Calculated properties

* orthorhombic ordered Ge₀.₇₅Si₀.₂₅O₂ in Cmmm, orthorhombic, pair: Ge Si: a learned potential minimum MLIP antisite pair formation energy (cells relaxed with the MLIP, not with DFT) 0.03 eV, machine-learned potential energy difference, lowest competing ordering minus the given structure, in cells relaxed by that potential and not by DFT (smallest cells, or any size if clearly below that structure) 0.0 meV atom⁻¹
* rhombohedral Al₄Si₄C₇ in R3̄m, rhombohedral, pair: Al Si: a learned potential minimum MLIP antisite pair formation energy (cells relaxed with the MLIP, not with DFT) -0.81 eV, machine-learned potential energy difference, lowest competing ordering minus the given structure, in cells relaxed by that potential and not by DFT (smallest cells, or any size if clearly below that structure) 0.0 meV atom⁻¹